DFT (r2SCAN) run on CuAu6 [P4/mmm] finished: Cu 3d orbital occupancy per atom = 9.8, barycentre of the filled part of the Cu 3d band referenced to the Fermi energy = -2.34 eV, Au 5d orbital occupancy per atom = 9.8, barycentre of the filled part of the Au 5d band referenced to the Fermi energy = -4.21 eV